{"compound": "LiCl", "space_group": "P42/mnm", "method": "PBE0", "net spin moment [μB per atom]": 0.00}
{"compound": "tetragonal FeSe", "method": "r²SCAN+rVV10", "ΔE_f [eV atom⁻¹]": -0.38, "experimental value": "formation enthalpy -75.3 kJ/mol (298 K)"}